Computed values

27H-carborundum, (0001)-plane biaxial strain: +0.5% by Tersoff (force field) -> energy relative to the unstrained structure 0.901 meV atom⁻¹, mean in-plane stress σ∥ (positive = tensile) 2.928 GPa
Cr2ScB6 (space group #191) by SevenNet-l3i5 (machine-learned potential) -> volume per atom 8.3 Å³ per atom
Au2Cs4PSb (space group #38) by TM -> formation energy from the elements -0.46 eV/atom
ZnSnO3 (zinc tin trioxide) (space group #38) by WC -> formation energy from the elements -1.34 eV/atom
ZnCdCa2Se4 (space group #42) by r²SCAN50 -> calculated band gap Eg 4.97 eV
Mg6SeS2Te3 (space group P31m), +0.5% biaxial strain in the (0001) plane by r²SCAN0 -> calculated band gap Eg 3.48 eV
Ag5ScMg4 (space group #123) by PET-OMat-S (machine-learned potential) -> elastic stiffness constant C44 43.35 GPa, Voigt-Reuss-Hill Poisson ratio ν_VRH 0.311, polycrystalline longitudinal sound velocity 4.108 km/s, transverse elastic wave velocity in the polycrystal 2.153 km/s, Debye temperature derived from elastic moduli 268.9 K
Al5P2As3 (space group I-4m2), at 1 GPa by AM05 -> calculated band gap Eg 1.35 eV